First-principles data

We ran rigid-ion Morse (force field) on BaSr2CaO4 [P4/mmm] (remark: doubtful: the cell and its end members may not have kept one structure) and found that its energy relative to the composition-weighted average of BaSr3O4 and BaCa3O4 in their Pm-3m forms is 19.36 meV per atom.